## a-Ga2O3, Ga atom (neighbours O at 1.87, 1.89, 1.89 and 2.01 Å; nearest metal Ga at 2.86 Å; 1.73 Å from the defect) at an O vacancy (charge +1; the missing O was bonded to 3 Ga; nearest metals Ga at 1.7 Å, Ga at 1.9 Å, Ga at 2.4 Å, Ga at 3.3 Å and Ga at 3.6 Å)
LAK on r2SCAN geometries results
remark: not checked against measurements; a learned potential made the glass; the isotropic part lacks core polarization; this form is never the stable one in HSE06
⁶⁹Ga isotropic HFC constant: 956 MHz
principal ⁶⁹Ga hyperfine coupling constant of smallest magnitude: 915 MHz
principal value of A(⁶⁹Ga) with the second-largest magnitude: 918 MHz
largest-magnitude principal value of the ⁶⁹Ga hyperfine tensor: 1037 MHz